DFT results

With optB88-vdW, we obtain for the TaRh4Al5 (1 1 0) surface (P4/mmm) (6.2-Å-thick slab) a density of states N(E) averaged over approximately E_F ± 0.2 eV of 0.662 states/eV per atom.
With MS-B86bl, we obtain for TbRu3B2 (P6/mmm) a density of states N(E) averaged over approximately E_F ± 0.4 eV of 0.920 states/eV per atom, a spin polarization near the Fermi level of -28.02 % and a max. atomic spin moment m_s of 5.884 Bohr magnetons.
Calculations on a neutral Ni self-interstitial in Ni2Cu4Al9 (P-3m1) (periodic cell with 45 atoms) with DFT-LDA yield a density of states N(E) averaged over approximately E_F ± 0.4 eV of 0.237 states/eV per atom.
Calculations on Hf3TaSe8 (P-3m1) with HSE06+D3(BJ) yield a density of states N(E) averaged over approximately E_F ± 0.4 eV of 0.203 states/eV per atom.
Calculations on WPdAu3 (Cm) with r2SCAN meta-GGA yield a mass density of 17.81 g/cm3, a mean nearest-neighbor separation of 2.765 Å, a cell length a of 9.073 Å, a unit cell dimension b of 3.939 Å, a c-axis length of 6.422 Å and a conventional unit-cell parameter β of 134.3 °.
With SOGGA, we obtain for RbSc5Te2Se6 (Cm) (remark: doubtful: it includes the strain energy of another functional's geometry) an energy of mixing ΔE_mix (reference states: RbSc5Te8 and RbSc5Se8, both in space group C2/m) of 11.38 meV atom⁻¹.
With r2SCAN meta-GGA, we obtain for Mg4Hg4SeSTe6 (Cm) a mass density of 5.663 g/cm3, a mean nearest-neighbor separation of 2.706 Å, a cell length a of 30.39 Å, a unit cell dimension b of 4.531 Å, a c-axis length of 7.827 Å and a conventional unit-cell parameter β of 104.9 °.
With r2SCAN meta-GGA, we obtain for Ca3Zn2Ga (P-3m1) (remark: doubtful: it includes the strain energy of another functional's geometry) an E_form of -0.32 eV atom⁻¹.
With r2SCAN meta-GGA, we obtain for the YCu4Al2 (1 0 1) surface (I4/mmm) (11.9-Å-thick slab) a specific surface energy of 1.58 J/m^2.
Calculations on the (110) surface of BaYAgSe3 (Cmcm) (8.1 Å film) with HSE06 hybrid DFT yield an electron affinity (EA) of 2.55 eV.
With SCAN+rVV10, we obtain for B replacing C in AcCN2F (P21/m) (site fraction 1/6) (remark: doubtful: it includes the strain energy of another functional's geometry) a substitution energy of 0.92 eV.
With DFT (PBEsol), we obtain for CsNa2H2F (Immm) a calculated largest eigenvalue gap in the neighborhood of the Fermi level of 2.712 eV and a calculated energy separation between the highest filled and lowest empty states of 2.712 eV.
With r2SCAN meta-GGA, we obtain for the MnCo4Ni4 (1 0 0) surface (I4/mmm) (11.1-Å-thick slab) an E_vac − E_F of 4.41 eV.
With DFT (PBEsol), we obtain for Ru4Pt3 (I4/mmm) a wavenumber of the lowest-lying optical phonon at the Brillouin zone centre (negative if imaginary) of 67.63 cm^-1.
Calculations on the (010) surface of BaMo2F8 (Immm) (8.3 Å film) with HSEsol (remark: not the ground state) yield a calculated band gap E_g of 3.35 eV.
Calculations on the GdFeO3-type YVO3 (1 0 0) surface (5.6-Å-thick slab) with r2SCAN meta-GGA yield an ionization potential of 3.60 eV.
With r2SCAN meta-GGA, we obtain for Cs2NaLiSe2 (P-4m2) a Hill-averaged shear modulus G_H of 9.60 GPa, a modulus of elasticity (Hill average) of 24.94 GPa, a second-order elastic constant C11 of 36.29 GPa, a second-order elastic constant C12 of 11.67 GPa, a second-order elastic constant C13 of 15.12 GPa and a second-order elastic constant C33 of 30.17 GPa.
Calculations on CaIn2SnBi2 (Pmc21) with r2SCAN meta-GGA yield a volume of 30.8 Å³/atom.
Calculations on P replacing C in cubic Ti2C (doped with 12.5% phosphorus) with r2SCAN meta-GGA yield a cell length a of 8.732 Å, an average distance from the dopant site to its 6 nearest neighbors of 2.322 Å and a relative variation of the volume per atom of 3.897 %.
Calculations on a neutral K vacancy (10-fold site) in K3OBr (P4/mbm) (30-atom cell) with HSE06 hybrid DFT yield a calculated largest eigenvalue gap in the neighborhood of the Fermi level of 1.696 eV, a calculated energy separation between the highest filled and lowest empty states of 0.160 eV, a total spin magnetic moment of the cell of 1 Bohr magnetons and a max. atomic spin moment m_s of 0.377 Bohr magnetons.
With BLYP, we obtain for Sn replacing Ga in a sheet of GaSF (site fraction 1/12) (remark: doubtful) an ionization potential of 6.07 eV.
With DFT (PBEsol), we obtain for a neutral vanadium self-interstitial in Ag3VS3Se (R3m) (periodic cell with 32 atoms) a total spin magnetic moment of the cell of 5 Bohr magnetons and a max. atomic spin moment m_s of 2.352 Bohr magnetons.
With r2SCAN meta-GGA, we obtain for Ag3Cu2Pt2 (Fmmm) a volume of 15.0 Å³/atom.
Calculations on Na7PbLi8S8 (C2/m) (short dopant–dopant distance) with r2SCAN+rVV10 yield an energy of the pair relative to the two isolated defects of -1.035 eV.